Computed values

At the optB86b-vdW level, ordered SrMn2Si1.5Ge0.5 in No. 38 (remark: doubtful: it includes the strain energy of another functional's geometry) shows an enthalpy of formation of -0.33 eV per atom. At the MACE-MPA-0 (machine-learned potential) level, YSi3 in I4/mmm shows an enthalpy of formation of -0.35 eV per atom. At the r²SCAN+D3(BJ) level, P2TeO8 in C2/m shows an enthalpy of formation of -1.48 eV per atom. According to SevenNet-0 (machine-learned potential), PtCu3Al6 in No. 156 has an enthalpy of formation of -0.41 eV per atom. At the LDA level, HfTaSi in No. 189 (remark: doubtful: it includes the strain energy of another functional's geometry) shows an enthalpy of formation of -0.63 eV per atom. At the r²SCAN level, Ca3FeRuO8 in R3m shows an enthalpy of formation of -2.08 eV per atom. At the PET-OMat-S (machine-learned potential) level, Sr6Pt2Au in No. 162 shows an enthalpy of formation of -0.63 eV per atom. At the r²SCAN level, Ti3Sb4 in No. 139 shows an enthalpy of formation of -0.37 eV per atom.